Calculated properties

Compound & Symmetry & Method & V/N [A^3/atom] \\
\hline
Cu3 La1 S3 & Pnma & HSE06+D3 & 16.8 \\